amorphous As2Se3 network, one HF molecule, at one cell's lowest site, centred 2.92 Å from the nearest atom of the undisturbed glass, closest contact H to Se 2.23 Å / r²SCAN on r²SCAN+rVV10 geometries (remark: not checked against measurements; a learned potential made the glass) / energy of solution from the gas phase (negative if energetically favourable) -0.39 eV
(La, Na) co-doped CaTiO3 perovskite (1 La and 1 Na on Ca sites per 8 f.u.), lowest arrangement found, stress-free, space group Pm, pseudocubic axes a ≤ b ≤ c / LDA (remark: the same calculation in PBEsol on the r2SCAN+rVV10 structure missed its lab check) / electronic dielectric constant along a 6.32 / optical dielectric constant along the b axis 6.32 / ε∞ along c 6.20
loss of H⁺ from the neutral complex [Sn(C2H3O2)(OH)3(H2O)2] to give [Sn(C2H3O2)(OH)4(H2O)]⁻ in water, ligand, in any protonation state: acetate / DLPNO-CCSD(T)/CBS//B3LYP-D4 plus ωB97M-V/SMD solvation with no outer waters and a literature proton hydration energy (remark: the same calculation in ωB97M-V/SMD missed its lab check; the method's mean absolute error on like measurements is 4.4 log units) / −log₁₀ Ka (T = 25 °C) 4.1
bare (110)-oriented molybdenum surface, surface Mo atom (bonded to 10 Mo, and to Cl of the adsorbate; level with the adsorbate-free surface's top heavy atom; one of 6 alike) beside reacted SiMeCl3 (split into CH3Si (on Mo) and 3 × Cl (on Mo)), coverage 0.89 per nm² / r²SCAN on r²SCAN+rVV10 geometries (remark: other products may be lower) / net Bader charge of the molybdenum atom in the ground state 0.12 e / Bader atomic charge q(Mo) in the core-hole final state, hole charge counted -0.31 e / peak-to-peak variation of the initial-state molybdenum 3d5/2 shift among like atoms 0.08 eV
sinoite (Si2N2O), complex of a C-on-N substitution and N on the O site, charge +1, spin 1/2, about C1 symmetry, nucleus: Si with 1 O at 1.62 Å and 3 N at 1.72 to 1.76 Å, 5.57 Å from the atom with the most spin / HSE06 / spin-up minus spin-down electron count in the atom's Voronoi cell 0.004 electrons / Ns↑ − Ns↓ in the atom's PAW sphere 0.001 electrons / atomic p spin population ρp (PAW sphere) 0.002 electrons / Nd↑ − Nd↓ in the atom's PAW sphere 0.001 electrons
adsorbate-free AlN(10-10), ordered monolayer of the carboxylic acid C9H18O2 (R-COOH → RCOO* + H*, R = octyl, H* on a surface anion), 3.24 molecules per nm², 1 per cell / optB88-vdW on rev-vdW-DF2 geometries (remark: not checked against measurements) / per-molecule reaction energy ΔEr (from the uncoated surface and gaseous reactant, ΔEr < 0 favorable) -5.50 eV
SiC (F-43m), Mg on Si's site at the C core of the 90° Shockley partial, Burgers vector 1/6⟨112⟩, line along ⟨110⟩, glide plane (111), core structure: glide set, with the double-period reconstruction, one defect per 12.3 Å of line / HSE06 on r²SCAN geometries (remark: the same calculation in r2SCAN missed its lab check in Si) / defect–dislocation interaction energy at EF = Eg/2 above the VBM, attraction counted as positive, charge 0 at the core and -1 in bulk 1.74 eV / segregation energy to the dislocation for charge state 0, sign chosen so that positive means attraction 2.05 eV / segregation energy to the dislocation for charge state -1, sign chosen so that positive means attraction 1.59 eV / segregation energy to the dislocation for charge state -2, sign chosen so that positive means attraction 1.10 eV
polar orthorhombic (Pca21) HfO2 with Al on 12.5% of the cation sites and Mo on 6.25% of the cation sites, stress-free, one quasi-random Hf26Al4Mo2O64 cell / r²SCAN+rVV10 / volume per cation 32.74 Å3 / average anion off-centring along the polar direction, relative to the fluorite sites 0.193 Å
P vacancy near the interface of HfO2 on InP(001) with In surface termination, 2.0 Å into the InP from interface 2, the lower cation-terminated (001) face of InP against HfO2, at a site bonded to 4 In, Fermi level at the VBM of InP, against black P / HISS (remark: one site in one model; the defect moves or rebonds away from this site; not converged with the cell's size; not checked against measurements) / formation energy of the -3 charge state 8.34 eV
monoclinic HfO2 (#14), complex of a C-on-O substitution and a La-on-Hf substitution, on the O site with 3 Hf neighbours at a mean 2.08 Å, net spin 1 μB at charge +2 and 2 μB at charge +1, in a metastable form at charge +1 / DD-r²SCAN (remark: it has rearranged away from the named sites; one charge is never the lowest (negative U); the host also self-traps holes; such values missed their lab check) / PL band width W(0 K) for hole capture by the +1 state 0.51 eV
gaseous AsO2, name: arsenic dioxide / binary-encounter-Bethe (BEB) theory on G0W0 levels//ωB97X-D3(BJ) (remark: not checked against measurements) / electron-impact total ionization cross section (TICS) at 100 eV 6.29 Å² / electron-impact total ionization cross section (TICS) at 200 eV 5.25 Å² / electron-impact total ionization cross section (TICS) at 500 eV 3.20 Å² / electron-impact total ionization cross section (TICS) at 1000 eV 1.97 Å²
H interstitial at Si3N4/polar Al0.25Ga0.75N interfaces, 2.0 Å into the amorphous Si3N4 from interface 2, the N face, (000-1), of Al0.25Ga0.75N against Si3N4, bonded to 1 N at charge +1, bonded to 1 N at charge -1 / HSE06 (remark: one site in one model; the defect moves or rebonds away from this site; the H stays a proton, with its electrons on the stack's own atoms; this method missed its lab check) / a_iso (29Si, atom with the most spin, q = 0) -909.7 MHz
SnF4(001) facet, ligand transfer F* + AlCl(CH3)2 → Cl* + AlF(CH3)2, which hands Cl to a top Sn atom (originally bonded to 6 F), 1.65 nm² cell / RPBE//r²SCAN+rVV10 (remark: r2SCAN+rVV10 missed its lab check on barriers; a higher saddle may lie on the way) / activation energy Ea, referenced to the adsorbed state 0.59 eV / transition state energy with respect to the separated reactants -0.37 eV / reverse activation energy from the adsorbed products 0.31 eV / maximum energy climb along the path through desorption, from any state to a later one 0.59 eV
In(C2H5)F2 + Zn(C2H5)2 → In(C2H5)2F + Zn(C2H5)F (gas-phase ligand exchange) / transition-state theory with Eckart tunneling on PBE0-D3(BJ)//ωB97X-D3(BJ) (remark: not checked against measurements; overstated, as the saddle lies below the reactants; the pair may be trapped as a complex) / log10 rate constant (cm3 molecule-1 s-1, 100 °C, high-P limit) -10.6 / log10 rate constant (cm3 molecule-1 s-1, 200 °C, high-P limit) -11.8 / log10 rate constant (cm3 molecule-1 s-1, 300 °C, high-P limit) -12.5 / log10 rate constant (cm3 molecule-1 s-1, 400 °C, high-P limit) -13.0
a-In–Ga–Zn–O with cation ratio In:Ga:Zn = 3:2:1, Ga atom (bonded to 4 O; to 5 O without the defect; 2.30 Å from the defect) at an O vacancy (charge +2; the missing O was bonded to 1 In and 2 Ga; nearest metals In at 2.3 Å, Ga at 2.3 Å, Ga at 2.4 Å, In at 2.9 Å and In at 3.4 Å) / LAK on r²SCAN geometries (remark: such values missed their lab check; a learned potential made the glass; includes a lasting rearrangement of the glass) / ⁷¹Ga C_Q 29.6 MHz
Si(CH2CH3)2(CH3)2 + Zn(C2H5)2 → Si(CH2CH3)3(CH3) + Zn(C2H5)(CH3) (gas-phase ligand exchange) / PW6B95-D3(BJ)//ωB97X-D3(BJ) (remark: not checked against measurements) / heat of reaction ΔH at 298 K -9.0 kJ mol⁻¹
reaction Al(iPr-amd)(C2H5)* → Al(C2H5)* + iPr-amd* on Al-terminated NiAl(100), iPr-amd: N,N'-diisopropylacetamidinate / rev-vdW-DF2 (remark: this method puts whole depositions too far uphill) / ΔrE for separately adsorbed species -0.46 eV
alpha-Al2O3 (#167), complex of an Y-on-Al substitution and a H interstitial defect, charge +1, atom: Al with 6 O at 1.78 to 2.19 Å, 2.1 Å from the defect / PBEsol ΔSCF on r²SCAN geometries (remark: such values missed their lab check, which had only other elements) / Al 2p XPS chemical shift relative to the defect-free host 0.57 eV
amorphous form of In2O3, O atom (bonded to 3 In; to 4 In without the defect; 3.58 Å from the defect) at interstitial H (charge -1; as a hydroxyl; nearest metals In at 2.3 Å, In at 2.7 Å, In at 2.7 Å, In at 2.8 Å and In at 3.1 Å) / r2SCAN (remark: such values missed their lab check; a learned potential made the glass; it may ionize in a larger cell; metals trap two of the electrons, and in HSE06 such forms are almost never as stable as charge +1; includes a lasting rearrangement of the glass; the sign means little, as η is near 1) / ¹⁷O quadrupole coupling C_Q (eQV_zz/h) 4.48 MHz / EFG asymmetry parameter η 0.96
Si(111), with one OH on each top Si atom, ordered monolayer of the aminosilane C10H17NSi (O-H* + R-SiMe2(NMe2) → O-SiMe2R* + HNMe2, R = phenyl) / BEEF-vdW on rev-vdW-DF2 geometries (remark: this kind of calculation missed its lab check; at one density or more, includes a rearrangement of the surface) / energetically most favorable coverage on a per-molecule basis (out of 2.23, 2.61 and 3.13) 2.23 molecules/nm²
alpha-quartz GeO2 (#152), H interstitial defect / HSE06 (remark: the host's gap may be too narrow; not checked against measurements) / transition level ε(-1/+1) measured down from the CBM 0.53 eV
O3 adsorbed on Rh(100) / rev-vdW-DF2 (remark: this method missed its lab check on binding energies; a stray imaginary mode, so a lower structure may lie near; some starts fell apart, so it may be short-lived) / G_ads (harmonic), 10 Pa, 200 °C -1.92 eV / G_ads (harmonic), 10 Pa, 300 °C -1.69 eV / G_ads (harmonic), 10 Pa, 400 °C -1.45 eV
a-In–Ga–Zn–O with cation ratio In:Ga:Zn = 5:1:6, Zn atom (bonded to 4 O; 3.10 Å from the defect) at an O vacancy (charge +2; the missing O was bonded to 1 In, 1 Ga and 2 Zn; nearest metals Zn at 1.9 Å, Zn at 2.2 Å, Ga at 2.4 Å, In at 2.6 Å and Zn at 3.1 Å) / r2SCAN (remark: such values missed their lab check; a learned potential made the glass) / C_Q(⁶⁷Zn) 15.4 MHz / EFG asymmetry parameter η 0.87
InF3 + CH3SH → In(CH3S)F2 + HF (gas-phase protonolysis) / transition-state theory with Eckart tunneling on PW6B95-D3(BJ)//ωB97X-D3(BJ) (remark: the same calculation in ωB97M-V missed its lab check on rates; in ωB97M-V at 300 °C it's limited by collisions, so only an upper bound; overstated, as the saddle lies below the reactants) / log10 rate constant (cm3 molecule-1 s-1, 100 °C, high-P limit) -9.4 / log10 rate constant (cm3 molecule-1 s-1, 200 °C, high-P limit) -9.4 / log10 rate constant (cm3 molecule-1 s-1, 300 °C, high-P limit) -9.4 / log10 rate constant (cm3 molecule-1 s-1, 400 °C, high-P limit) -9.5